Calculated properties

When the (10-11) face of Ca2P (space group R-3m, No. 166) (slab thickness = 7.1 Å) is calculated with DFT-PBEsol, the near-Fermi-level density of states (DOS, window half-width ≈ 0.2 eV) is 0.450 states/eV per atom.
We ran SCC-DFTB (tight binding) on the (11-20) surface of hcp Ag (space group P63/mmc) (7.2 Å film) and found that its near-Fermi-level density of states (DOS, window half-width ≈ 0.2 eV) is 0.361 states/eV per atom.
When the (010) face of ordered WGe0.5Si1.5 (space group Amm2, No. 38) (slab thickness = 4.6 Å) is calculated with DFT-PBE (remark: doubtful), the near-Fermi-level density of states (DOS, window half-width ≈ 0.2 eV) is 0.754 states/eV per atom.
We ran DFT-PBEsol on the (110) surface of TiMoN (space group I41md) (5.9 Å film) and found that its near-Fermi-level density of states (DOS, window half-width ≈ 0.2 eV) is 0.955 states/eV per atom.
We ran DFT-PBE on the (001) face of NiSi (space group Pmmn, No. 59) (slab thickness = 9.4 Å) and found that its near-Fermi-level density of states (DOS, window half-width ≈ 0.2 eV) is 0.303 states/eV per atom.
When the (100) surface of Zr4AgCu (space group C2/m) (5.7 Å film) is calculated with DFT (r2SCAN), the near-Fermi-level density of states (DOS, window half-width ≈ 0.2 eV) is 1.925 states/eV per atom.
We ran DFT-PBEsol on TiCoNi2Al2 (space group Amm2) and found that its near-Fermi-level density of states (DOS, window half-width ≈ 0.2 eV) is 0.629 states/eV per atom.
When the (010) surface of Nb2AsP (space group Imm2) (6.8 Å film) is calculated with RPBE, the near-Fermi-level density of states (DOS, window half-width ≈ 0.2 eV) is 0.586 states/eV per atom.
We ran PBE+D3 on the (100) face of AlBP2 (space group C2/m, No. 12) (slab thickness = 5.9 Å) and found that its near-Fermi-level density of states (DOS, window half-width ≈ 0.2 eV) is 0.221 states/eV per atom.
When CuCoAl2 (space group P4/mmm, No. 123) is calculated with DFT (LDA), the near-Fermi-level density of states (DOS, window half-width ≈ 0.2 eV) is 0.463 states/eV per atom and the average electron speed at the Fermi level is 4.576 10⁵ m/s.
When the (11-20) surface of CoNiCu2Al6 (space group P3m1) (6.1 Å film) is calculated with DFT-PBEsol (remark: doubtful), the near-Fermi-level density of states (DOS, window half-width ≈ 0.2 eV) is 0.483 states/eV per atom.
When MnVP2 (space group Pmn2_1, No. 31) is calculated with DFT-PBEsol, the near-Fermi-level density of states (DOS, window half-width ≈ 0.2 eV) is 0.741 states/eV per atom.
When the (10-10) face of HfRe2 (space group P6_3/mmc, No. 194) (slab thickness = 13.6 Å) is calculated with DFT-PBEsol, the near-Fermi-level density of states (DOS, window half-width ≈ 0.2 eV) is 0.770 states/eV per atom.
We ran DFT (r2SCAN) on a 2D form of CdI2-type FeI2 (1L) (remark: not the ground state) and found that its near-Fermi-level density of states (DOS, window half-width ≈ 0.2 eV) is 0.890 states/eV per atom, its spin polarization ratio near the Fermi energy is -100 % and its largest local spin magnetic moment μ_spin is 3.505 μ_B.
We ran DFT-PBEsol on the (001) face of Ti3CN2 (space group Immm, No. 71) (slab thickness = 18.0 Å) and found that its near-Fermi-level density of states (DOS, window half-width ≈ 0.2 eV) is 0.371 states/eV per atom.
When a 2D form of 2H-NbSe2 (space group P6_3/mmc, No. 194) (N = 2 layers) is calculated with r²SCAN+D3(BJ), the near-Fermi-level density of states (DOS, window half-width ≈ 0.2 eV) is 0.897 states/eV per atom.